Calculated properties

ordered InAs0.75P0.25 [Pm-3m] | HSE06 | formation energy -0.1 eV atom⁻¹
Cd3HgSSe2Te [Cm] | HSE06 | formation energy -0.6 eV atom⁻¹
CsLiWO4 [I-4] | r²SCAN | formation energy -2.4 eV atom⁻¹
Ca2ZnWO6 [I4/m] | LDA | formation energy -2.8 eV atom⁻¹
I-Cu2WS4 [I-42m] | rVV10 | formation energy -0.5 eV atom⁻¹
Li3PS4 [P-43m] | LAK | formation energy -1.1 eV atom⁻¹
Zr6CdAg [Pm-3] | MS1 | formation energy -0.1 eV atom⁻¹
ordered Ta0.75Nb0.25Pd2 [C2/m] | revTPSS (remark: doubtful: it includes the strain energy of another functional's geometry) | formation energy -0.5 eV atom⁻¹
YAlO2S [P4mm] | GGA-PBEsol | formation energy -2.9 eV atom⁻¹
Ba2MgCdAu4Zn2 [C222] | vdW-DF | formation energy -0.6 eV atom⁻¹
Fe6PbSi [P4/mmm] | AM05 | formation energy 0.0 eV atom⁻¹
BaBi2S4 [R-3m] | LDA | formation energy -0.9 eV atom⁻¹
SnGe2Si2C [P1] | GGA-PBEsol | formation energy 0.2 eV atom⁻¹
ordered CdS0.4Te0.6 [Imm2] | HSE06 | formation energy -0.6 eV atom⁻¹
Pt5Zn [Cmmm] | GGA-PBEsol | formation energy -0.2 eV atom⁻¹
Na2PbCl6 [P-3m1] | r²SCAN | formation energy -1.3 eV atom⁻¹
Ag2GeSSe2 [Cmc2_1] | rev-vdW-DF2 (remark: doubtful: it includes the strain energy of another functional's geometry) | formation energy -0.2 eV atom⁻¹
Zn3Au4Sn [Im-3m] | OFR2 (remark: doubtful: it includes the strain energy of another functional's geometry) | formation energy -0.1 eV atom⁻¹
antifluorite Na2S [Fm-3m] | vdW-DF-C09 | formation energy -1.2 eV atom⁻¹; vs observed: formation enthalpy = -92.4 kcal/mol (298 K)
SiBiSe3 [R-3] | BEEF-vdW | formation energy -0.4 eV atom⁻¹
Sc4RuIr3 [Im-3m] | r²SCAN | formation energy -1.0 eV atom⁻¹
Zr2PdN [R-3m] | GGA-PBEsol | formation energy -1.2 eV atom⁻¹
MgAl2SnO6 [P-3m1] | rVV10 | formation energy -2.6 eV atom⁻¹
FeNbO4 [Cmmm] | HSE06 (remark: not the ground state) | formation energy -2.3 eV atom⁻¹
Y4Co4InGa [C2/m] | WC (remark: doubtful: it includes the strain energy of another functional's geometry) | formation energy -0.3 eV atom⁻¹
Ta2HfSi6 [C222] | r²SCAN | formation energy -0.5 eV atom⁻¹
NbIrSn [F-43m] | SCAN (remark: doubtful: it includes the strain energy of another functional's geometry) | formation energy -0.8 eV atom⁻¹
AuInTe2 [P1] | SevenNet-0+D3(BJ) (machine-learned potential) | formation energy -0.2 eV atom⁻¹
La2Hf2O7 [C2/m] | HSE06 | formation energy -3.6 eV atom⁻¹
ScNi4In [Cmmm] | BEEF-vdW | formation energy -0.2 eV atom⁻¹
ScGa2AlN4 [Cmmm] | TPSS | formation energy -0.9 eV atom⁻¹
HfZrB4 [Pmma], 2 + 2 superlattice | GGA-PBEsol | formation energy -1.1 eV atom⁻¹